In4AlGaP3As3 (space group Cm) | DFT (PBEsol) | mean electron effective mass: 0.04 m_e
(110)-oriented cesium hexafluorogermanate surface (space group Fm-3m), 6.5 Å film | PBE0@PBE | electron affinity: 1.2 eV
(110)-oriented WMoGe2Si2 surface (space group P4mm), 9.3 Å film | DFT (PBE) | density of states within about 0.2 eV of the Fermi level: 0.616 states/eV per atom
(11-20)-oriented InBSb2 surface (space group P3m1), 4.0 Å film | DFT-LDA | electron affinity: 4.3 eV
Ta5SbAs3 (space group Cm) | DFT (PBEsol) | density of states within about 0.4 eV of the Fermi level: 0.358 states/eV per atom | energy of mixing from Ta5As4 and Ta5Sb4 in the I4/m structure: -2.019 meV/atom
CoNi2Cu3 intermetallic (space group P3m1), Ga incorporated on the Ni sublattice (GaNi) (next to 6 Cu and 6 Ni), 12.5% Ga | DFT-LDA | density of states within about 0.4 eV of the Fermi level: 0.818 states/eV per atom | spin polarisation near the Fermi level: -40.18 % | net spin moment of the cell: 8.083 μB | largest spin moment on one atom: 1.483 μB
InGaAl3As5 (indium gallium aluminum arsenide) (space group R3m), (11-20) surface plane, 8.2 Å film | PW91 | calculated band gap: 1.2 eV
fcc rhodium, substitutional Ag (AgRh), 1 in 27 | MACE-MPA-0 (machine-learned potential) | substitution energy: 1.1 eV
InGa2Se2S (space group Cm) | PBE0@PBE | calculated smallest direct gap: 2.134 eV
GaTaO4 (space group I41/amd), (110) surface, 4.5 Å film | DFT (PBEsol) | electron affinity: 5.5 eV
(100)-oriented ordered InAs0.4Sb0.6 surface (space group I-4m2), 9.2 Å film | LAK | ionization energy: 4.8 eV
ordered Zr0.25Ti0.75O2 (space group C222), N incorporated on the O sublattice (NO) (site 2 of 3), 1 in 24 | r2SCAN meta-GGA | net spin moment of the cell: 1 μB | largest spin moment on one atom: 0.611 μB
Hf2ZrCN2 (space group Fmm2) | DFT (PBEsol) | density of states within about 0.4 eV of the Fermi level: 0.230 states/eV per atom
WMo3N4 (space group Cm), Zr substituting for W (site 1 of 2), 1 in 4 | PET-OMAD-S (machine-learned potential) (remark: doubtful) | substitution energy: -2.2 eV
Si3H, isolated sheet, with F for the outermost H | DFT (PBEsol) | ionization energy: 6.3 eV
PtNi3 intermetallic (space group C2/m), (100) surface plane, 12.7 Å film | r2SCAN meta-GGA | density of states within about 0.2 eV of the Fermi level: 0.993 states/eV per atom | spin polarisation near the Fermi level: -67.40 % | largest spin moment on one atom: 0.997 μB